{"compound": "CaHf₂Pd₃", "space_group": "No. 123", "method": "DFT (r2SCAN)", "absorptive part of the interband relative permittivity at 0.5 eV": 52, "absorptive part of the interband relative permittivity at 0.75 eV": 33, "absorptive part of the interband relative permittivity at 1 eV": 29, "absorptive part of the interband relative permittivity at 1.25 eV": 16, "absorptive part of the interband relative permittivity at 1.5 eV": 10, "absorptive part of the interband relative permittivity at 2 eV": 10}
{"compound": "RbBeVSe3", "space_group": "Cmcm", "method": "DFT (r2SCAN)", "net magnetic moment μ [μB/atom]": 0.00}
{"compound": "Cs₂KCrBr₆", "space_group": "No. 225", "method": "r2SCAN+U+rVV10 shifted to the HSE06 gap", "long-wavelength index of refraction": 1.81, "electronic contribution to the dielectric constant": 3.28, "refractive index at 589 nm": 1.87, "V-number": 18, "threshold energy for direct absorption of 1 per micrometer [eV]": 3.45, "calculated absorption onset energy minus bandgap [eV]": 0.25}
{"compound": "Mg₂ZrCo₉", "space_group": "No. 166", "method": "DFT (r2SCAN)", "average Bader volume of Mg [Å3]": 5.5, "average Bader volume of Zr [Å3]": 14.0, "average Bader volume of Co [Å3]": 14.6}